Simulation summary

| compound | space group | case | functional | remark | result | lab value |
|---|---|---|---|---|---|---|
| CSi$_7$ | P-4m2 | N$_\text{C}$, 1 in 4 | PBEsol | - | mean density of states in a window of roughly ±0.4 eV centred on E$_F$ 0.125 states/eV per atom | - |
| Ti$_3$GeAs$_4$O$_2$ | P1 | - | MACE-MPA-0 (machine-learned potential) | doubtful | average volume per atom 22.2 Å3/atom | - |
| InBP2 | R3m | - | PBEsol | - | E$_{form}$ 0.15 eV atom⁻¹ | - |
| In$_2$Ga$_2$P$_3$As(11-20) slab | R3m | 4.1 Å film | PBE+D3 | - | electron affinity 3.69 eV | - |
| cubic gallium antimonide | - | - | CHGNet 0.3.0 (machine-learned potential) | - | B$_0$ 36 GPa | bulk modulus = 57.4 GPa (single crystal, 302 K, from single-crystal elastic constants) |
| Sc$_4$AlInN$_6$(010) slab | Cmmm | 20.2 Å film | PBEsol | - | theoretical direct gap E$_g$,dir 0.363 eV | - |
| PtPdSi$_2$ | Pm | - | PBEsol | - | E$_{form}$ -0.69 eV atom⁻¹ | - |
| Ni$_2$TlS$_2$(101) slab | I4/mmm | 7.1 Å film | LDA | - | WF 4.91 eV | - |
| marcasite-type osmium diphosphide | - | - | PBE0 | - | theoretical largest E$_g$ near the Fermi energy 2.170 eV; theoretical highest occupied to lowest unoccupied eigenvalue gap 2.170 eV | optical gap = 1.2 eV (ceramic, 298 K, approximate, sintered sample, diffuse reflectance) |
| GaBAsSb | R3m | - | PET-OMAD-S (machine-learned potential) | - | E$_{form}$ 0.07 eV atom⁻¹ | - |
| CoAg$_2$Sn$_2$ | P-6m2 | - | r2SCAN+rVV10 | - | mean density of states in a window of roughly ±0.2 eV centred on E$_F$ 0.385 states/eV per atom | - |
| δ1-molybdenum mononitride(11-20) slab | - | 8.5 Å film | LDA | - | WF 4.64 eV | MoN (phase not stated): work function = 5.33 eV (capacitor top electrode material) |
| PbCdBr$_4$ | P2/m | isolated sheet, 2 layers | HSE06@PBE | - | electron affinity 3.67 eV | - |
| Mg$_3$CdZn$_4$O$_8$ | Pm | Va$_\text{O}^{0}$ (site 4 of 6), 32-atom cell, from the pure elements | LDA | doubtful: it includes the strain energy of another functional's geometry | ΔE$_f$ 4.12 eV | - |
| W$_3$Te$_2$Se$_4$ | - | isolated sheet | r2SCAN | doubtful: the cell and its end members may not have kept one structure | mixing energy relative to isostructural WTe$_2$ and WSe$_2$ sheets 10.13 meV atom⁻¹ | - |
| ScGaGeSiO7 | P1 | - | r2SCAN | doubtful: the cell and its end members may not have kept one structure | energy of mixing ΔE$_{mix}$ (reference states: Sc$_2$GeSiO$_7$ and Ga$_2$GeSiO$_7$, both in space group Cm) 6.739 meV atom⁻¹ | - |